DFT results

Within TASK, V_O with NH added, near the amorphous Al2O3/amorphous InGaZnO4 interface (z = 2.0 Å into amorphous Al2O3, with z = 0 at interface 1) (remark: one site in one model; a metastable level in HSE06; includes a wider rearrangement of the stack; the same calculation in HSE06 missed its lab check) is found to have an ε(+2/+1) − E_VBM, a-InGaZnO4 of 1.16 eV.
Within HSE06, oxygen interstitial near the heterointerface of an amorphous SiO2 film on amorphous InGaZnO4 (3.2 Å into the amorphous InGaZnO4 from interface 2, bonded to 2 In + 1 O at charge +1, bonded to 3 In + 1 Zn at charge -2) (remark: one site in one model; the glass itself may hold the carrier; includes a wider rearrangement of the stack; this method missed its lab check) is found to have an ε(0/-2) − E_VBM, a-InGaZnO4 of 2.34 eV, a conduction band minimum of amorphous InGaZnO4 minus the (0/-2) charge transition level of 0.28 eV, an ε(0/-2) − E_VBM, a-SiO2 of 3.51 eV and a conduction band minimum of amorphous SiO2 minus the (0/-2) charge transition level of 3.96 eV.
an O vacancy near the interface of amorphous HfO2 on amorphous InGaZnO4 (6.3 Å into the amorphous InGaZnO4 from interface 1) was studied in r2SCAN (remark: one site in one model; one charge is only metastable; the glass itself may hold the carrier; a nearby site is lower; a lower state of another sort isn't counted; a lower structure may be missing; the same calculation in HSE06 missed its lab check), where its ε(+2/+1) − E_VBM, a-InGaZnO4 equals 2.20 eV.